formula; symmetry; case; method; remark; result
diffusion of aluminum along the Σ3 (111)[11̄0] symmetrical tilt grain boundary in face-centered cubic rhodium; -; -; RPBE; the same calculation in r2SCAN missed its lab check; segregation energy from its most stable site in bulk Rh (negative if bound) -0.07 eV
Rh atom dissolved interstitially in amorphous HfAl₂O₅; -; ε_F = E_g/2, referenced to the VBM; PBEsol on r²SCAN geometries; "not checked against measurements; a learned potential made the glass"; most stable charge state 1 e
reaction Zr(cyclo[C(CH2)CHCHCHCH])(MeCp)* → Zr(MeCp)* + cyclo[C(CH2)CHCHCHCH]* on Al-terminated D023-ZrAl3(110); -; -; optB88-vdW//rev-vdW-DF2; this method puts whole depositions too far uphill; reaction energy (each species adsorbed separately) -0.56 eV
single Mn adatom on 3% biaxially tensile-strained Cu(100); -; -; r²SCAN+rVV10; -; "distance to the nearest Cu atom (at the easiest hop's saddle) 2.40 Å; height above the clean surface's outermost atom (at the easiest hop's saddle) 1.90 Å; Bader charge (at the easiest hop's saddle) 0.51 e; magnitude of its Hirshfeld spin moment (at the easiest hop's saddle) 4.99 μB"
Pb adatom on Ru(101̄0); -; -; transition-state theory on PBEsol; the same calculation in r2SCAN+rVV10 missed its lab check on barriers; "rate per path of hopping in the second easiest direction (25 °C) 6.6e-06 s⁻¹; rate per path of hopping in the second easiest direction (100 °C) 0.020 s⁻¹; rate per path of hopping in the second easiest direction (250 °C) 180 s⁻¹; rate per path of hopping in the second easiest direction (400 °C) 28000 s⁻¹"
amorphous phase of In-Ga-Zn-O with 1:4:1 cation stoichiometry; -; "O atom (bonded to 2 In and 1 Ga; 2.91 Å from the defect) at interstitial H (charge -1; as H on metal; nearest metals Ga at 1.5 Å, Ga at 2.6 Å, Ga at 2.6 Å, In at 2.9 Å and Zn at 3.2 Å)"; LAK on r²SCAN geometries; "such values missed their lab check; a learned potential made the glass; usually not the lowest form at this charge; includes a lasting rearrangement of the glass"; quadrupole coupling C_Q of ¹⁷O 5.01 MHz
corundum (aluminum(III) oxide); -; point defect Pd_Al, charge -2, spin 1/2, about C1 symmetry, nucleus: O with 3 Al at 1.78 to 1.89 Å and 1 Pd at 2.07 Å, 2.07 Å from the atom with the most spin; r²SCAN on HSE06 geometries; -; "quadrupole coupling eQVzz/h of ¹⁷O 1.49 MHz; net spin on the atom (in its Voronoi cell) 0.074 electrons"
4H-carborundum; -; point defect Ir_C, 4H polytype, C k site, charge state -1, Ir relaxed off-site, free-carrier scattering neglected, defect concentration 1×10²⁰ cm⁻³; HSE06 (partly with r²SCAN force constants) + T-matrix and Boltzmann transport; "the same calculation in r2SCAN missed its lab check on dopants that give free carriers; from a small supercell, whose images affect the defect strongly"; "mean phonon-defect scattering rate from the mass change alone (2 THz) 4.9 ns⁻¹; mean phonon-defect scattering rate from the mass change alone (3 THz) 64 ns⁻¹; mean phonon-defect scattering rate from the mass change alone (4 THz) 800 ns⁻¹; mean phonon-defect scattering rate from the mass change alone (6 THz) 140 ns⁻¹; mean phonon-defect scattering rate from the mass change alone (8 THz) 63 ns⁻¹; mean phonon-defect scattering rate from the mass change alone (12 THz) 80 ns⁻¹"
adsorbate-free wurtzite-type ZnO(101̄0); -; "surface Zn atom (bonded to 3 O, and to F of the adsorbate; 1.0 Å below the adsorbate-free surface's top heavy atom; Zn-O 1.92 to 1.97 Å, Zn-adsorbate F 1.97 Å) beside the adsorbed product of the step WF5* → WF4* + F* (earlier: WF6 dissociates at its bond to F), at a coverage of 0.75/nm²"; HSE06 ΔSCF on r²SCAN+rVV10 geometries; "its lab check passed, but had no case like this; the product may have lower forms"; core-level Zn 2p3/2 binding-energy shift (relative to the substrate's own line) 0.90 eV
originally adsorbate-free Si(100) with buckled dimer rows in p(2×2) order, with 3.4 S nm⁻² added by adsorption; -; removal of one surface atom as Si(g), A = 1.18 nm² per surface cell; HSE06//r²SCAN+rVV10; "not checked against measurements; a rebuilt layer, which a real surface needn't reach; an upper bound"; removal energy (at the easiest site found, with any ligands taken from the surface) 5.98 eV
gallium mononitride; P6₃mc, no. 186; Cd_Ga at a perfect a-type screw dislocation in the basal plane, Burgers vector 1/3⟨11-20⟩, line along ⟨11-20⟩, core structure: shuffle set, in the middle of a six-membered ring, one defect per 12.7 Å of line; HSE06 on r²SCAN geometries; the same calculation in r2SCAN missed its lab check in Si; "binding energy to the dislocation (positive if they attract, charge -1) 1.12 eV; binding energy to the dislocation (positive if they attract, charge 0) 1.60 eV"
wurtzite aluminium nitride; -; Hᵢ–B_Al pair, charge 0, spin 1/2, about Cs symmetry, nucleus: Al with 4 N at 1.89 to 1.96 Å, 3.28 Å from the atom with the most spin; r²SCAN on HSE06 geometries; this charge is never the stable one; "quadrupole coupling eQVzz/h of ²⁷Al -3.14 MHz; net spin on the atom (in its Voronoi cell) 0.021 electrons"